Computed values

Compound  Symmetry  Case  Method  Remark  Result
elemental silver (Ag)  Fm-3m  substitutional W dopant, on 1 of 27 sublattice sites  r2SCAN+SOC  doubtful  mean density of states in a window of roughly ±0.4 eV centred on EF 0.417 states/eV per atom
Ta2Ru3Pd3  Pmmm  Pd-site Zn (next to 2 Pd, 6 Ru and 4 Ta), on 1 of 12 sublattice sites  r2SCAN  -  mean density of states in a window of roughly ±0.4 eV centred on EF 0.667 states/eV per atom
V4W3Cr  P4/mmm  -  r2SCAN  -  mean density of states in a window of roughly ±0.4 eV centred on EF 0.911 states/eV per atom
GdLa3O  Cmmm  Gd-site Lu, on 1 of 6 sublattice sites  HSE06  -  mean density of states in a window of roughly ±0.4 eV centred on EF 0.686 states/eV per atom; electron spin polarization in an energy window around EF 0.60 %; total magnetic moment per cell 7.198 μ_B; largest single-site spin moment (m_max) 7.866 μ_B
Hf4SnGe  P4/mcc  -  MGGAC  -  mean density of states in a window of roughly ±0.4 eV centred on EF 0.379 states/eV per atom
TiV3N2  Imma  -  r2SCAN  -  mean density of states in a window of roughly ±0.4 eV centred on EF 0.799 states/eV per atom
Li2AuSn2  Fddd  -  HSE06  -  mean density of states in a window of roughly ±0.4 eV centred on EF 0.217 states/eV per atom
yttrium iridate (Y2Ir2O7)  Fd-3m  -  HSE06  -  mean density of states in a window of roughly ±0.4 eV centred on EF 0.342 states/eV per atom
Cu3In2  P-3m1  neutral In-site vacancy, 45 atoms/cell  MS1  doubtful  mean density of states in a window of roughly ±0.4 eV centred on EF 0.251 states/eV per atom
PdNiGe  P4/nmm  Sb substituting for Pd, 1 in 8  LDA  -  mean density of states in a window of roughly ±0.4 eV centred on EF 0.403 states/eV per atom
ScMnGe  P4/nmm  -  r2SCAN  -  mean density of states in a window of roughly ±0.4 eV centred on EF 0.522 states/eV per atom; electron spin polarization in an energy window around EF -28.91 %; largest single-site spin moment (m_max) 3.889 μ_B
NbAuAl  I4mm  neutral Nb-site vacancy, 27 atoms/cell  TM  -  mean density of states in a window of roughly ±0.4 eV centred on EF 0.448 states/eV per atom